crystal	symmetry	case	theory	remark	substitution energy [eV]
In3GaTe2Se2	P3m1	Pb substituting for In (next to 1 In and 3 Te), 1 in 12	r²SCAN+rVV10	doubtful: it includes the strain energy of another functional's geometry	1.28
cubic gallium nitride	-	C_N, 1 in 16	PBE	doubtful: it includes the strain energy of another functional's geometry	3.17
NbMoRu2	P4/mmm, no. 123	Zr_Nb, 1 in 8	PET-OMat-S (machine-learned potential)	-	-0.50
In4GaAs2Sb3	Cm, no. 8	Pb_In (site 3 of 4), 1 in 12	r2SCAN	doubtful	0.96
211 MAX phase Zr2AlC	-	S_C, 1 in 8	PET-MAD-S 1.6 (machine-learned potential)	-	-0.75
magnesium indium sulfide	I4_1/amd, no. 141	Ag_Mg, 1 in 4	PBEsol	-	3.27
Y2Ni2SiTe	R3m, no. 160	Hf_Y (site 1 of 2), 1 in 8	revTPSS	doubtful: it includes the strain energy of another functional's geometry	0.48
Cd2HgZnSe4	P1, no. 1	Ag_Hg, 1 in 4	PET-OMat-S (machine-learned potential)	-	0.42
Ru3RhAl4	Im-3m, no. 229	Ni_Rh, 1 in 4	LDA	-	0.69
CuAl3	C2/m	Si substituting for Al (next to 8 Al and 4 Cu), 1 in 27	PET-OMat-S (machine-learned potential)	-	0.46
HfTi3N4	R-3m	Sn substituting for Ti (site 2 of 2), 1 in 12	PBE	-	6.87
antiperovskite Na3OCl	-	Pb_Na, 1 in 24	PBEsol	-	2.76
titanium dioxide	Fd-3m, no. 227	Ge_Ti, 1 in 8	PBE	-	4.32
boron nitride	-	Se_N in a sheet, 1 in 16	SevenNet-0+D3(BJ) (machine-learned potential)	-	3.92
B1 lead selenide	-	As_Se, 1 in 16	LDA	doubtful: it includes the strain energy of another functional's geometry	1.11
Ge6Si	P-1	Sb substituting for Ge (site 1 of 6), 1 in 24	PBE	doubtful	0.66
carbon	Fd-3m, no. 227	N_C, 1 in 54	MACE-MPA-0 (machine-learned potential)	-	1.20
CdHgTe2	R3m	Al substituting for Hg, 1 in 7	PBE+D3	doubtful	-0.45
α-gallium(III) oxide	-	Mg_Ga, 1 in 16	PBEsol	-	0.39
Ga2AlAsSb2	P3m1, no. 156	Ge_Sb (next to 3 Al and 1 Ga), 1 in 8	optB88-vdW	doubtful: it includes the strain energy of another functional's geometry	0.57
SnSi3	R-3m	In substituting for Sn, 1 in 8	r²SCAN+SOC	doubtful: it includes the strain energy of another functional's geometry	0.27
ScNbIr6B	F-43m, no. 216	Ta_Nb, 1 in 4	PET-MAD-S 1.6 (machine-learned potential)	-	-0.35
WMoS4	P-6m2	Sb substituting for W, 1 in 4	r²SCAN+rVV10	doubtful: it includes the strain energy of another functional's geometry	5.68
TiSTe	-	Cl_Te in a sheet, 1 in 12	PET-MAD-S 1.6 (machine-learned potential)	-	-1.61
WMoSe3Te	P3m1, no. 156	Sb_Te (next to 3 Mo), 1 in 6	SevenNet-0 (machine-learned potential)	doubtful: it includes the strain energy of another functional's geometry	0.39
TaMoN	P4/nmm	C substituting for N, 1 in 8	PBEsol	-	1.23
MgInAlO4	R3m, no. 160	Si_Al, 1 in 4	PBE+D3(BJ)	doubtful: it includes the strain energy of another functional's geometry	2.54
willemite-II silicon nitride	I-43d, no. 220	Ge_Si, 1 in 12	PBEsol	-	2.38
Hf2ZrCN2	P3m1, no. 156	Cl_C, 1 in 4	PET-MAD-S 1.6 (machine-learned potential)	-	2.26
InGaSSe	R3m, no. 160	I_Se, 1 in 7	MACE-MPA-0+D3(BJ) (machine-learned potential)	-	-0.13
SnSb2Te4	-	Tl_Sn in a sheet, under +1% of biaxial strain in its plane, 1 in 4	PBE+D3(BJ)	doubtful: it includes the strain energy of another functional's geometry	0.56
NaGa4	I4/mmm	W substituting for Na, 1 in 5	PBE	doubtful: it includes the strain energy of another functional's geometry	3.36